Simulation summary

Zr3Ti2N5 (space group C2/m), Hf substituting for Zr (site 1 of 2), 1 in 15 / r2SCAN+SOC (remark: doubtful: it includes the strain energy of another functional's geometry) / substitution energy -0.01 eV
HfCo8 (space group I4/mmm), point defect Ni_{Co} (next to 10 Co and 2 Hf), 1 in 24 / PBEsol / substitution energy -0.07 eV
ordered SnS1.6Se0.4 (space group P-3m1), point defect Bi_{Sn} (site 1 of 3), 1 in 15 / rVV10 / substitution energy 0.99 eV
Cu2HfSe3 (space group P-1), point defect Cl_{Se} (next to 3 Cu and 3 Hf), 1 in 12 / optB88-vdW (remark: doubtful: it includes the strain energy of another functional's geometry) / substitution energy 0.47 eV
BaBi3 (space group Pm-3m), Sb substituting for Bi, 1 in 24 / r2SCAN+SOC / substitution energy 0.11 eV
LaScGa6 (space group P4/mmm), point defect Ge_{Ga} (next to 8 Ga, 2 La and 2 Sc), 1 in 24 / r2SCAN+rVV10 / substitution energy -0.03 eV
Cu6Zn (space group R-3), point defect Cd_{Zn}, 1 in 4 / SevenNet-l3i5 (machine-learned potential) / substitution energy 0.82 eV
NbRu3 (space group I4/mmm), point defect Ir_{Ru} (site 2 of 2), 1 in 24 / HSE06 / substitution energy -0.91 eV
AgCu6 (space group I4/mmm), point defect Au_{Ag}, 1 in 5 / LDA (remark: doubtful: it includes the strain energy of another functional's geometry) / substitution energy -0.26 eV
Rb5NaO2Te (space group P4/mmm), point defect As_{Te}, 1 in 4 / AM05 (remark: doubtful: it includes the strain energy of another functional's geometry) / substitution energy 2.81 eV
ordered Cd0.25Zn0.75Se (space group Cm), point defect Al_{Zn} (site 1 of 3), 1 in 12 / r2SCAN / substitution energy 1.08 eV
AlB2-type ZrB2 (space group P6/mmm), point defect S_{B}, 1 in 16 / mBEEF / substitution energy 4.30 eV
SrCa2Zn2 (space group C2/m), point defect Na_{Sr}, 1 in 5 / SOGGA (remark: doubtful: it includes the strain energy of another functional's geometry) / substitution energy 0.34 eV
CaP (space group P-62m), Sn substituting for P (site 1 of 2), 1 in 18 / r2SCAN+rVV10 (remark: doubtful) / substitution energy 2.29 eV
CsBeBr3 (space group C2/m), point defect Te_{Br} (5-fold site), 1 in 24 / r2SCAN / substitution energy 2.88 eV
Ti5V3C2N2 (space group Cm), point defect B_{C} (next to 3 Ti and 3 V), 1 in 4 / HSE06 (remark: doubtful: it includes the strain energy of another functional's geometry) / substitution energy 0.90 eV
TaB2 (space group P-3m1), point defect Re_{Ta}, 1 in 18 / LDA (remark: doubtful: it includes the strain energy of another functional's geometry) / substitution energy 2.81 eV
Y2ScAlN4 (space group C2/m), point defect La_{Y}, 1 in 8 / rev-vdW-DF2 (remark: doubtful: it includes the strain energy of another functional's geometry) / substitution energy 2.02 eV
CrFe3Sb4 (space group P-3m1), In substituting for Sb (next to 3 Cr and 3 Fe), 1 in 16 / r2SCAN (remark: doubtful: the run may have ended in a false, metastable or unconverged electronic or spin state) / substitution energy 0.26 eV
Au7Al3 (space group P6_3mc), point defect In_{Al}, 1 in 12 / r2SCAN / substitution energy 0.53 eV
HfSn2Pt2S10 (space group P3m1), point defect Sb_{Sn} (site 1 of 2), 1 in 6 / HSE06 (remark: doubtful: it includes the strain energy of another functional's geometry) / substitution energy 1.31 eV
SnGeO4 (space group Cmmm), B substituting for Ge, 1 in 8 / PBEsol / substitution energy 2.52 eV
Ba3NiO4 (space group R-3c), point defect Cs_{Ba}, 1 in 12 / r2SCAN / substitution energy 3.36 eV
A15 Cr, point defect Ru_{Cr} (12-fold site), 1 in 32 / PET-OMat-S (machine-learned potential) / substitution energy -0.08 eV
MnAl (space group Pm-3m), point defect Zn_{Mn}, 1 in 16 / HSE06 / substitution energy 0.46 eV
Ga2Al2NP3 (space group Pm), Cd substituting for Al (site 1 of 4), 1 in 8 / PET-OMAD-S+D3(BJ) (machine-learned potential) / substitution energy 2.22 eV
Ti2Sn (space group P6_3/mmc), point defect Cu_{Sn}, 1 in 12 / PET-OMat-S (machine-learned potential) / substitution energy 0.97 eV
Mg5GaSn (space group P4/mmm), point defect In_{Ga}, 1 in 8 / r2SCAN / substitution energy 0.34 eV
D019 Fe3Sn (space group P63/mmc), Zn substituting for Fe, 1 in 18 / r2SCAN+rVV10 (remark: doubtful: it includes the strain energy of another functional's geometry) / substitution energy 0.34 eV
A15 W, point defect Ta_{W} (12-fold site), 1 in 32 / PBEsol / substitution energy 0.10 eV
delta-WN (space group P-6m2), point defect Al_{W}, 1 in 18 / SevenNet-0 (machine-learned potential) / substitution energy -0.82 eV
Rh2Al5 (space group P6_3/mmc), point defect Pd_{Al} (next to 8 Al and 4 Rh), 1 in 20 / PBEsol / substitution energy 0.04 eV